First-principles data

## product adduct in the gas-phase ligand-exchange reaction of IrCl3 with Al(C2H5)3 to give Ir(C2H5)Cl2 and Al(C2H5)2Cl, spin triplet
ωB97X-D3(BJ) results
iridium–chlorine distance for the bond that the reaction cleaves: 2.45 Å
Mayer bond order of the Ir–Cl bond broken in the reaction: 0.45
aluminum–carbon distance for the bond that the reaction cleaves: 4.91 Å
Mayer bond order of the Al–C bond broken in the reaction: 0.00
Ir–C distance (bond formed in the reaction): 2.03 Å
bond order (Mayer) of the Ir–C bond formed on going from reactants to products: 1.00